Calculated properties

Formula  Symmetry  Case  Method  Remark  Result
Ta$_{3}$V$_{7}$Ge$_{6}$  P-62m  neutral $\mathrm{Va_{V}}$ (8-fold site), 32-atom cell, from the pure elements  rMS-RPBEl  doubtful: it includes the strain energy of another functional's geometry  formation energy 1.97 eV
RbKBrI  P4/mmm  -  MACE-MPA-0 (machine-learned potential)  -  volume 44.8 Å³/atom